When a surface Ir atom (bonded to 9 Ir, and to C of the adsorbate; 1.2 Å below the adsorbate-free surface's top heavy atom; one of 2 alike) beside reacted Mo(CO)6 (split into C5MoO5 (on Ir and O) and CO (on Ir)) on Ir(111), with a quarter layer of O in fcc hollows (2×2) (coverage 0.98 per nm²) is calculated with RPBE ΔSCF on r2SCAN+rVV10 geometries (remark: its lab check passed, but had no case like this; other products may be lower), the core-level Ir 4f7/2 binding energy (from the Fermi level, calibrated to one measured line) is 60.40 eV and the core-level Ir 4f7/2 binding-energy shift (relative to the substrate's own line) is -0.41 eV.